Computed values

Compound  Theory  Remark  E^f(q = 0) at the Mo-rich limit, V chemical potential set by bulk bcc V [eV]  E^f(q = 0) at the S-rich limit, V chemical potential set by bulk bcc V [eV]
vanadium on Mo's site in free-standing monolayer MoS2 (2H) under 2% biaxial compression  rev-vdW-DF2  a lower bound, as the guest's own compounds aren't counted; not checked against measurements  0.27  -2.36